* Ta6RuGa (Pm-3, no. 200): r2SCAN wavelength at the reflectance minimum 420 nm, R at the reflectance dip 56 %